First-principles data

1. orthorhombic VTaCN in Pmm2, uniaxially strained by +1.5% along [100], zero transverse strain: r2SCAN meta-GGA computed band gap 0.0 eV